DFT results

NbRu3 (I4/mmm) by HSE06 (remark: doubtful: it includes the strain energy of another functional's geometry) => energy relative to the P63/mmc structure 73.30 meV/atom
orthorhombic Hf$_{6}$In$_{2}$Mo$_{3}$Tl (Cmmm, #65) by HSE03 => volume 20.2 Å³/atom